DFT results

Calculations on NaV2HSe2 (C2/m) (transition: Néel) with r2SCAN linear response, Monte Carlo yield a Néel temperature from linear-response theory of 788 K.